DFT results

SrCa2Zn2Si2 (space group R-3m), (11-20) surface, 10.4 Å film by DFT-PBEsol → theoretical VBM–CBM gap 0.00 eV
alpha-tin monoxide (space group P4/nmm, #129), substitutional Y impurity at the Sn site (Y<sub>Sn</sub>), 1 in 16 by SevenNet-l3i5 (machine-learned potential) (remark: doubtful: it includes the strain energy of another functional's geometry) → substitution energy E<sub>sub</sub> -3.22 eV
Bi<sub>2</sub>Sb<sub>4</sub>Se<sub>4</sub>Te<sub>5</sub> (space group P1, #1), neutral Te vacancy (V<sub>Te</sub>) (site 2 of 5), 30-atom cell, from the pure elements by r2SCAN+D3(BJ) → defect formation enthalpy ΔH<sub>f</sub> 1.75 eV
K<sub>2</sub>NaBi (space group P6<sub>3</sub>/mmc, #194), (10-10) facet, 4.9 Å film by DFT-r2SCAN → mean nearest-neighbour distance 3.143 Å, separation of the film's two opposite outermost atomic planes 3.965 Å, shortest interatomic distance 2.859 Å
LiBeAs (space group P6<sub>3</sub>mc, #186) by HISS → theoretical direct gap E<sub>g</sub>,dir 2.756 eV
Au3Ag8 (space group C2/m), (100) surface, 4.4 Å film by DFT-HSE06 (remark: doubtful) → work function Φ 4.40 eV
Sr4Mg3Zn2 (space group C2/m), (110) surface, 17.0 Å film by PET-OMat-S (machine-learned potential) → E<sub>surf</sub> 0.54 J/m2
ordered InAs<sub>0.5</sub>Sb<sub>0.5</sub> (space group P4/nmm, #129), (100) facet, 8.5 Å film by DFT-r2SCAN → E<sub>surf</sub> 0.38 J/m2
InAl<sub>2</sub>GaBP<sub>5</sub> (space group Cm, #8) by DFT-PBEsol (remark: doubtful: the gap is so narrow that the bands may be inverted) → harmonic mean of the directional hole effective masses 0.290 m₀
Sr<sub>2</sub>Ag<sub>2</sub>In (space group C2/c, #15), (010) facet, 9.1 Å film by DFT-PBEsol → mean nearest-neighbour distance 2.954 Å, separation of the film's two opposite outermost atomic planes 7.766 Å, shortest interatomic distance 2.735 Å
Bi<sub>2</sub>WO<sub>6</sub> (bismuth tungstate) (space group P4<sub>2</sub>/mnm, #136), substitutional F impurity at the O site (F<sub>O</sub>) (2-fold site), 1 in 24 by DFT-r2SCAN → lattice constant a 5.014 Å, length of lattice vector c 10.48 Å, average distance from the dopant site to its nearest neighbor 2.079 Å, relative change in volume per atom 0.425 %
ZrSSe (space group P3m1, #156), neutral antisite S on the Se sublattice (S<sub>Se</sub>) (site 1 of 4), 36-atom cell, from the pure elements by r2SCAN+D3(BJ) → defect formation enthalpy ΔH<sub>f</sub> -0.44 eV